DFT results

Compound & Space group & System & Method & Remark & Calculated min. direct gap [eV] \\
\hline
SbGaS$_2$Te & Imm2 & under 1 GPa pressure & r2SCAN+D3(BJ) & doubtful: the gap is so narrow that the bands may be crossed or inverted & 0.065 \\